DFT results

Si0.5Ge0.5(100)-(2×1), with one Cl on each dimer atom, C atom (in C2H4; bonded to 2 H and C, and to Si of the surface) of reacted C2H4 (inserted into a surface Ge-Si bond), coverage 0.82 per nm² by r2SCAN+rVV10 (remark: one random arrangement of the alloy; other products may be lower) → bond length C-H 1.10 Å, bond length C-C 1.51 Å, bond length C-Si (to the surface) 1.88 Å, height above the adsorbate-free surface's top heavy atom -0.4 Å
zinc-blende BN, B-site vanadium, M_tot = 0 μ_B at q = +2, M_tot = 1 μ_B at q = +1 by r2SCAN meta-GGA (remark: such barriers missed their lab check, and real ones can be far lower) → classical capture barrier from the configuration-coordinate curves (hole capture at charge +1) 0.08 eV, Marcus capture barrier (hole capture at charge +1) 0.08 eV
InGaZnO4 (P2/m, monoclinic), (Mg_Zn–W_In) defect complex, Ga and Zn ordered in rows, charge +1, spin 1, on the In site with 6 O at a mean 2.19 Å, about C1 symmetry, nucleus: In with 6 O at 2.15 to 2.23 Å, 3.32 Å from the atom with the most spin by r2SCAN on HSE06 geometries (remark: sensitive to the k-mesh) → quadrupole coupling eQVzz/h of ¹¹⁵In 142 MHz, net spin on the atom (in its Voronoi cell) 0.022 electrons
diamond cubic Si, (Au_Si–Bi_Si) defect complex, charge -1, spin 1/2, about C1 symmetry, nucleus: Si with 3 Si at 2.32 to 2.36 Å and 1 Au at 2.37 Å, 3.91 Å from the atom with the most spin by HSE06 hybrid DFT (remark: the isotropic part lacks core polarization) → principal ²⁹Si hyperfine value (smallest in size) -62.3 MHz, principal ²⁹Si hyperfine value (middle in size) -64.0 MHz, principal ²⁹Si hyperfine value (largest in size) -126 MHz
m-HfO2, (N_O–Y_Hf) defect complex, charge +3, spin 1/2, on the O site with 3 Hf at a mean 2.08 Å, about C1 symmetry, nucleus: Y with 6 O at 2.11 to 2.30 Å and 1 N at 2.95 Å, part of the defect, 2.95 Å from the atom with the most spin by DD-PBE0 on HSE06 geometries → net spin on the atom (in its Voronoi cell) -0.001 electrons
amorphous gallium zinc oxide with an atomic Ga:Zn ratio of 1:1, Ga atom (bonded to 4 O; 3.89 Å from the defect) at interstitial H (charge +1; as a hydroxyl; nearest metals Ga at 2.4 Å, Zn at 2.5 Å, Ga at 2.6 Å, Zn at 3.1 Å and Zn at 3.1 Å) by LAK on r2SCAN geometries (remark: such values missed their lab check; a learned potential made the glass; includes a lasting rearrangement of the glass) → quadrupole coupling C_Q of ⁷¹Ga -10.0 MHz
NH2 adsorbed on Si-terminated tetragonal MoSi2(112) precovered with 16.9 Si per nm², 1.24 nm² cell by rev-vdW-DF2 (remark: the surface itself rearranges; the layer rearranges into a lower form than its reference) → shortest bond from adsorbate N to surface Si 1.95 Å
Al3Zr (I4/mmm), interstitial N next to a vacancy of Al, vacancy on the 4d Al site, in a hole beside the vacant site, D023 structure by r2SCAN meta-GGA (remark: not checked against measurements) → formation energy relative to that of N's most stable site (extreme Al-rich limit, where a native defect costs no energy) 2.27 eV, formation energy relative to that of N's most stable site (extreme Zr-rich limit, where a native defect costs no energy) 0.53 eV, formation energy relative to that of N's most stable site (chemical potentials midway between their two extremes) 1.00 eV
α-cristobalite SiO2(101) with 2.4 OSiMe3 and 2.4 OH per nm², C atom (in a molecule with no bond to the surface; bonded to H and 2 N) of intact adsorbed imidazole, coverage 0.61 per nm² by HSE06 ΔSCF on r2SCAN+rVV10 geometries (remark: its lab check passed, but had no case like this; one of several forms of this termination) → core-level C 1s binding energy (from the vacuum level of the adsorbate-free surface, calibrated to one measured line) 291.22 eV
bare α-Al2O3(0001), C atom (bonded to H and 2 C; one of 3 alike) of intact adsorbed pyridine, coverage 0.73 per nm² by HSE06 ΔSCF on r2SCAN+rVV10 geometries (remark: not checked against measurements; less sure, as electrons probably drifted into a level that the hole pulls down) → core-level C 1s binding-energy shift (relative to C bonded to H and 2 C in gaseous pyridine, a mean over 3 such atoms) 0.60 eV
AlAs (F-43m, cubic), interstitial hydrogen at the 90° Shockley partial with an aluminum core, Burgers vector 1/6⟨112⟩, line along ⟨110⟩, glide plane (111), core structure: glide set, with the double-period reconstruction, one defect per 16.1 Å of line by HSE06 on r2SCAN geometries (remark: the same calculation in r2SCAN missed its lab check in Si; includes the potential of a charged line, which depends on the cell) → binding energy to the dislocation (positive if they attract, Fermi level 0.94 eV above the valence band) 2.23 eV, binding energy to the dislocation (positive if they attract, Fermi level 1.68 eV above the valence band) 0.95 eV
Co(acac)2* + O* → Co(acac)* + CH3C(O)2CHC(CH3)O* step on cobalt (0001), acac: acetylacetonate by RPBE//rev-vdW-DF2 (remark: this method puts whole depositions too far uphill) → reaction energy (each species adsorbed separately) 0.76 eV